Relaxed structures from a DFT study of H2O2 adsorbed on Si(110), with one H on each top Si atom

They can include metastable forms and reference structures, such as a clean host or a free molecule. Learned potentials proposed many of the starting structures, and made any amorphous part.

A slab (H26O2Si60), relaxed in r2SCAN+rVV10 with the first 24 atoms held:
88
Lattice="11.531 0 0 0 10.8715 0 0 0 27" pbc="T T F"
H 0 0.874 5
H 3.844 0.874 5
H 7.687 0.874 5
H 1.922 3.203 5
H 5.766 3.203 5
H 9.609 3.203 5
H 0 6.309 5
H 3.844 6.309 5
H 7.687 6.309 5
H 1.922 8.639 5
H 5.766 8.639 5
H 9.609 8.639 5
Si 0 0 6.214
Si 3.844 0 6.214
Si 7.687 0 6.214
Si 1.922 4.077 6.214
Si 5.766 4.077 6.214
Si 9.609 4.077 6.214
Si 0 5.436 6.214
Si 3.844 5.436 6.214
Si 7.687 5.436 6.214
Si 1.922 9.513 6.214
Si 5.766 9.513 6.214
Si 9.609 9.513 6.214
Si 0 1.358 8.129
Si 3.844 1.359 8.129
Si 7.688 1.359 8.129
Si 1.922 2.717 8.129
Si 5.766 2.717 8.127
Si 9.61 2.717 8.129
Si 0 6.796 8.129
Si 3.844 6.796 8.127
Si 7.688 6.796 8.128
Si 1.922 8.155 8.129
Si 5.766 8.154 8.129
Si 9.609 8.155 8.129
Si -0.001 -0.001 10.05
Si 3.845 0.001 10.049
Si 7.687 0.002 10.05
Si 1.921 4.077 10.047
Si 5.767 4.077 10.043
Si 9.609 4.076 10.048
Si -0.001 5.436 10.047
Si 3.844 5.434 10.043
Si 7.688 5.436 10.046
Si 1.923 9.513 10.049
Si 5.766 9.513 10.048
Si 9.608 9.512 10.05
Si -0.001 1.36 11.969
Si 3.849 1.366 11.966
Si 7.685 1.364 11.968
Si 1.922 2.718 11.967
Si 5.767 2.732 11.969
Si 9.609 2.721 11.97
Si -0.001 6.794 11.968
Si 3.845 6.792 11.963
Si 7.688 6.784 11.971
Si 5.769 8.149 11.965
Si 1.923 8.151 11.967
Si 9.606 8.151 11.969
Si 1.918 4.085 13.879
Si 5.772 4.082 13.898
Si 9.608 4.086 13.884
Si 3.846 5.418 13.869
Si 7.689 5.431 13.895
Si 11.529 5.429 13.879
Si 1.923 9.522 13.875
Si 5.766 9.525 13.869
Si 9.608 9.519 13.879
Si 3.843 10.866 13.874
Si 7.689 10.866 13.878
Si 11.53 10.861 13.878
H 0.002 0.862 15.093
H 3.845 0.862 15.092
H 7.684 0.863 15.094
H 1.924 3.213 15.093
H 5.76 3.159 15.07
H 9.617 3.208 15.094
H 0.003 6.304 15.092
H 3.81 6.321 15.067
H 7.699 6.327 15.089
H 9.605 8.648 15.094
H 1.929 8.651 15.091
H 5.77 8.656 15.087
H 5.175 6.93 16.351
O 5.814 5.252 16.917
O 5.677 6.676 17.142
H 5.189 4.906 17.569

A slab (H26O2Si60), relaxed in r2SCAN+rVV10 with the first 24 atoms held:
88
Lattice="11.531 0 0 0 10.8715 0 0 0 27" pbc="T T F"
H 0 0.874 5
H 3.844 0.874 5
H 7.687 0.874 5
H 1.922 3.203 5
H 5.766 3.203 5
H 9.609 3.203 5
H 0 6.309 5
H 3.844 6.309 5
H 7.687 6.309 5
H 1.922 8.639 5
H 5.766 8.639 5
H 9.609 8.639 5
Si 0 0 6.214
Si 3.844 0 6.214
Si 7.687 0 6.214
Si 1.922 4.077 6.214
Si 5.766 4.077 6.214
Si 9.609 4.077 6.214
Si 0 5.436 6.214
Si 3.844 5.436 6.214
Si 7.687 5.436 6.214
Si 1.922 9.513 6.214
Si 5.766 9.513 6.214
Si 9.609 9.513 6.214
Si 0 1.358 8.129
Si 3.844 1.359 8.129
Si 7.687 1.359 8.129
Si 1.922 2.717 8.129
Si 5.765 2.717 8.127
Si 9.61 2.717 8.129
Si 0 6.795 8.129
Si 3.843 6.796 8.128
Si 7.688 6.796 8.127
Si 1.922 8.155 8.129
Si 5.766 8.154 8.129
Si 9.609 8.154 8.129
Si -0.001 -0.001 10.049
Si 3.844 0.001 10.049
Si 7.688 0.001 10.049
Si 1.921 4.077 10.048
Si 5.766 4.077 10.044
Si 9.61 4.077 10.048
Si 0 5.436 10.048
Si 3.844 5.436 10.046
Si 7.688 5.434 10.043
Si 1.923 9.513 10.049
Si 5.766 9.513 10.048
Si 9.608 9.512 10.049
Si 3.846 1.362 11.968
Si 7.685 1.363 11.967
Si 11.53 1.357 11.969
Si 1.921 2.716 11.966
Si 5.766 2.727 11.968
Si 9.609 2.72 11.969
Si 0 6.794 11.968
Si 3.844 6.795 11.966
Si 7.688 6.79 11.964
Si 1.922 8.154 11.969
Si 5.768 8.152 11.966
Si 9.609 8.152 11.969
Si 1.919 4.083 13.876
Si 5.765 4.082 13.893
Si 9.612 4.083 13.884
Si 0 5.429 13.88
Si 3.841 5.423 13.874
Si 7.688 5.422 13.875
Si 1.923 9.52 13.881
Si 5.768 9.528 13.87
Si 9.608 9.521 13.879
Si 0 10.862 13.881
Si 3.843 10.866 13.879
Si 7.69 10.868 13.878
H -0.001 0.865 15.093
H 3.848 0.865 15.093
H 7.687 0.866 15.094
H 1.924 3.213 15.092
H 5.759 3.172 15.077
H 9.611 3.209 15.096
H 0.004 6.303 15.093
H 3.831 6.305 15.086
H 7.722 6.33 15.066
H 1.926 8.647 15.093
H 9.604 8.648 15.093
H 5.76 8.658 15.088
H 6.332 6.969 16.317
H 4.905 5.135 16.872
O 5.856 5.275 16.981
O 5.883 6.715 17.139

A slab (H26O2Si60), relaxed in r2SCAN+rVV10 with the first 24 atoms held:
88
Lattice="11.531 0 0 0 10.8715 0 0 0 27" pbc="T T F"
H 0 0.874 5
H 3.844 0.874 5
H 7.687 0.874 5
H 1.922 3.203 5
H 5.766 3.203 5
H 9.609 3.203 5
H 0 6.309 5
H 3.844 6.309 5
H 7.687 6.309 5
H 1.922 8.639 5
H 5.766 8.639 5
H 9.609 8.639 5
Si 0 0 6.214
Si 3.844 0 6.214
Si 7.687 0 6.214
Si 1.922 4.077 6.214
Si 5.766 4.077 6.214
Si 9.609 4.077 6.214
Si 0 5.436 6.214
Si 3.844 5.436 6.214
Si 7.687 5.436 6.214
Si 1.922 9.513 6.214
Si 5.766 9.513 6.214
Si 9.609 9.513 6.214
Si 0 1.359 8.128
Si 3.844 1.359 8.129
Si 7.687 1.359 8.129
Si 1.922 2.717 8.128
Si 5.766 2.718 8.13
Si 9.609 2.717 8.128
Si 0 6.796 8.129
Si 3.844 6.795 8.127
Si 7.688 6.796 8.127
Si 1.923 8.154 8.129
Si 5.766 8.154 8.129
Si 9.609 8.155 8.129
Si 1.923 4.075 10.047
Si 9.61 4.076 10.047
Si 0.001 5.435 10.047
Si 3.844 5.434 10.044
Si 7.687 5.434 10.042
Si 1.924 9.514 10.048
Si 5.765 9.513 10.048
Si 9.608 9.515 10.048
Si 0.001 10.87 10.046
Si 3.846 0.003 10.051
Si 7.685 0.003 10.051
Si 5.765 4.076 10.05
Si 0.002 1.355 11.966
Si 3.85 1.364 11.971
Si 7.681 1.363 11.971
Si 1.923 2.716 11.967
Si 5.766 2.736 11.984
Si 9.61 2.712 11.964
Si 0.001 6.795 11.966
Si 3.842 6.789 11.965
Si 7.689 6.797 11.957
Si 1.924 8.153 11.966
Si 5.763 8.15 11.966
Si 9.611 8.155 11.966
Si 1.921 4.081 13.877
Si 5.763 4.097 13.912
Si 9.615 4.08 13.871
Si 0.002 5.426 13.875
Si 3.836 5.431 13.883
Si 7.695 5.423 13.86
Si 1.923 9.52 13.877
Si 5.766 9.519 13.876
Si 9.609 9.521 13.877
Si 0.001 10.862 13.878
Si 3.845 10.863 13.88
Si 7.687 10.863 13.88
H 0 0.865 15.09
H 3.847 0.861 15.096
H 7.685 0.861 15.096
H 1.919 3.209 15.091
H 5.777 3.2 15.102
H 9.606 3.214 15.09
H 3.783 6.337 15.07
H 7.752 6.334 15.05
H 11.528 6.297 15.091
H 1.923 8.647 15.091
H 5.767 8.641 15.09
H 9.609 8.647 15.091
O 5.641 5.584 16.769
H 7.521 5.652 16.817
H 5.347 6.478 16.99
O 6.874 5.499 17.524

A slab (H26O2Si60), relaxed in r2SCAN+rVV10 with the first 24 atoms held:
88
Lattice="11.531 0 0 0 10.8715 0 0 0 27" pbc="T T F"
H 0 0.874 5
H 3.844 0.874 5
H 7.687 0.874 5
H 1.922 3.203 5
H 5.766 3.203 5
H 9.609 3.203 5
H 0 6.309 5
H 3.844 6.309 5
H 7.687 6.309 5
H 1.922 8.639 5
H 5.766 8.639 5
H 9.609 8.639 5
Si 0 0 6.214
Si 3.844 0 6.214
Si 7.687 0 6.214
Si 1.922 4.077 6.214
Si 5.766 4.077 6.214
Si 9.609 4.077 6.214
Si 0 5.436 6.214
Si 3.844 5.436 6.214
Si 7.687 5.436 6.214
Si 1.922 9.513 6.214
Si 5.766 9.513 6.214
Si 9.609 9.513 6.214
Si -0.001 1.351 8.133
Si 3.844 1.364 8.125
Si 7.688 1.351 8.133
Si 1.916 2.715 8.121
Si 5.771 2.715 8.121
Si 9.609 2.71 8.127
Si 3.844 6.804 8.119
Si 7.696 6.8 8.127
Si 11.522 6.8 8.127
Si 1.919 8.155 8.138
Si 5.768 8.155 8.138
Si 9.609 8.163 8.129
Si 1.904 4.11 10.007
Si 5.783 4.11 10.007
Si 3.844 5.437 10.023
Si 7.712 5.443 10.044
Si 11.505 5.442 10.044
Si 3.844 10.868 10.04
Si 9.609 4.044 10.06
Si 1.924 9.506 10.07
Si 5.763 9.506 10.071
Si 9.609 9.505 10.062
Si 0.004 10.86 10.053
Si 7.683 10.86 10.054
Si 3.845 1.467 11.863
Si 1.901 2.766 11.912
Si 5.788 2.766 11.914
Si 3.843 6.774 11.948
Si 0.036 1.329 11.98
Si 7.651 1.329 11.981
Si 9.609 2.648 11.972
Si 7.69 6.785 11.978
Si 11.527 6.784 11.977
Si 1.93 8.133 11.987
Si 5.755 8.135 11.99
Si 9.609 8.158 11.995
O 3.842 0.555 13.255
Si 9.609 4.022 13.861
Si 1.923 4.082 13.857
Si 5.766 4.081 13.861
Si 3.845 5.423 13.864
Si 7.709 5.388 13.877
Si 11.509 5.388 13.876
Si 9.608 9.559 13.893
Si 0.073 10.834 13.904
Si 7.616 10.84 13.909
H 3.828 1.034 14.102
Si 1.805 9.216 14.075
Si 5.887 9.22 14.077
H 1.15 8.163 14.917
H 6.535 8.166 14.923
H 1.947 3.164 15.041
H 5.74 3.164 15.044
H 0.062 0.853 15.107
H 7.63 0.858 15.111
H 9.609 3.168 15.089
H 7.76 6.217 15.117
H 11.46 6.216 15.116
H 3.843 6.317 15.067
H 9.61 8.679 15.102
Si 3.849 9.646 15.21
O 3.916 0.344 15.813
H 3.828 8.755 16.413
H 3.431 0.506 16.625
